DFT results

- zircon-type ZrSiO4, Ta_Zr defect: hybrid DFT (HSE06) (remark: this method missed its lab check on levels) E_ZPL (hole capture, initial charge 0) 4.73 eV, relaxation energy for hole capture in charge state 0 0.91 eV, mean energy of the phonons coupled to hole capture by a centre of charge 0 96 meV, Huang–Rhys factor S (lower bound, hole capture, q = 0) 9.5, classical barrier for nonradiative hole capture in charge state 0 3.98 eV, PL peak position for radiative hole capture by the 0 charge state 3.81 eV
- first intermediate of silicon nitride etching in water, modelled as hydrolysis of the Si-N bond of the cluster Si(OH)3-NHSiH3, 4 further explicit waters, in pure water, associative path; at this point: adduct: B3LYP-D4/C-PCM distance between the central Si and the leaving N 1.974 Å